First-principles data

Compound, Space group, Case, Method, Remark, Surface energy [J/m2], experiment
CdZn2S3, I-4m2, "(100) surface, 3.9 Å film", CHGNet 0.3.0 (machine-learned potential), -, 0.3, -
η-Sn4Au, "Ccce, orthorhombic", "(0 0 1) face, 9.8 Å thick film", DFT (PBEsol), -, 0.6, -
CuSr2O4, "I4/mmm, tetragonal", "(0 0 1) face, 6.2 Å thick film", MACE-MPA-0 (machine-learned potential), -, 0.5, -
Al4CuIr, "I422, tetragonal", "(1 0 0) face, 9.1 Å thick film", PET-OMat-S (machine-learned potential), -, 1.4, -
NiSi2, "P-3m1, trigonal", "(0001) face, 10.6 Å thick film", revPBE, doubtful: it includes the strain energy of another functional's geometry, 1.3, -
Ag5Cl3Br2, "Immm, orthorhombic", "(1 0 0) face, 5.9 Å thick film", DFT-LDA, doubtful: it includes the strain energy of another functional's geometry, 0.6, -
Ru, Fm-3m, "(001) surface, 15.1 Å film", PET-OMAD-S (machine-learned potential), -, 3.2, -
Fe2KAs2, "I4/mmm, tetragonal", "(1 0 1) face, 3.6 Å thick film", SevenNet-l3i5 (machine-learned potential), -, 1.0, -
LiZrSiAs, "P4/nmm, tetragonal", "(1 0 0) face, 7.3 Å thick film", DFT-LDA, doubtful: it includes the strain energy of another functional's geometry, 1.9, -
hcp Ni, -, "(0001) face, 4.1 Å thick film", SevenNet-0 (machine-learned potential), -, 1.9, Ni (Fm-3m): mean surface energy 2.28 J/m² (solid-vapor surface)
AlCuAg, "I4mm, tetragonal", "(1 0 0) face, 11.0 Å thick film", MACE-MPA-0 (machine-learned potential), -, 1.2, -
Sn2Ni2TiHf, "Pmn21, orthorhombic", "(1 1 0) face, 11.5 Å thick film", DFT (r2SCAN), -, 2.2, -
NbMoN2, P-6m2, "(11-20) surface, 5.8 Å film", DFT (PBEsol), -, 2.5, -
ZnCrTe2, "R-3m, rhombohedral", "(11-20) face, 5.9 Å thick film", DFT-LDA, not the ground state; doubtful: it includes the strain energy of another functional's geometry, 0.8, -
Nb3CN2, Amm2, "(010) surface, 13.7 Å film", DFT (r2SCAN), -, 3.2, -
In5P3Sb2, "I-4m2, tetragonal", "(1 0 0) face, 8.7 Å thick film", DFT (r2SCAN), doubtful: it includes the strain energy of another functional's geometry, 0.5, -
InSb, "Pmmn, orthorhombic", "(0 1 0) face, 12.2 Å thick film", DFT-LDA, doubtful, 0.4, -
sinoite (Si2N2O), -, "(1 1 0) face, 18.9 Å thick film", RPBE, doubtful: it includes the strain energy of another functional's geometry, 1.8, -
MgSr2B2S6, "C2/m, monoclinic", "(1 0 0) face, 4.8 Å thick film", DFT (PBE), doubtful: it includes the strain energy of another functional's geometry, 0.5, -
Al3GaN4, "Cm, monoclinic", "(0 1 0) face, 6.3 Å thick film", PET-OMAD-S (machine-learned potential), -, 2.2, -
half-Heusler MnNiSb, -, "(1 1 0) face, 10.3 Å thick film", SevenNet-l3i5 (machine-learned potential), -, 1.2, -
bcc In, -, "(0 0 1) face, 7.4 Å thick film", LDA+SOC, doubtful: it includes the strain energy of another functional's geometry, 0.5, In (I4/mmm): mean surface energy 0.6 J/m²
Nb2TaC3, "Immm, orthorhombic", "(0 0 1) face, 9.5 Å thick film", vdW-DF-cx, doubtful: it includes the strain energy of another functional's geometry, 3.5, -
B27 TiSi, -, "(0 1 0) face, 3.6 Å thick film", DFT (PBE), -, 1.9, -